Calculated properties

hydrogen diffusion along the CSL heterointerface of Rh(111) and N-terminated TaN(0001) in the WC structure, surface cell ratio 16:13, misorientation 13.9°, ε1 = 1.5% and ε2 = 1.5% in TaN by r2SCAN (remark: this method missed its lab check; an idealized interface) → interstitial H migration energy along [-101] 0.32 eV, interstitial H migration energy along [1-21] 0.32 eV